* As-site vacancy near the interface of Al2O3 atop As-terminated In0.5Ga0.5As(001), 3.8 Å into the In0.5Ga0.5As from interface 1, the upper As-terminated (001) face of In0.5Ga0.5As against Al2O3, at a site bonded to 2 Ga + 2 In: HSE06 hybrid DFT (remark: one site in one model) total spin moment in charge state +1 0.00 μ_B, smallest In-In interatomic distance across the vacant site (charge state +1) 3.34 Å